Calculated properties

With RPBE//rev-vdW-DF2, we obtain for C<sub>2</sub>H<sub>2</sub> adsorbate on NiAl(100), Al-terminated (remark: the same calculation in rev-vdW-DF2 missed its lab check on binding energies) a harmonic free energy of adsorption at 10 Pa (200 °C) of -1.30 eV, a harmonic free energy of adsorption at 10 Pa (300 °C) of -1.04 eV and a harmonic free energy of adsorption at 10 Pa (400 °C) of -0.78 eV.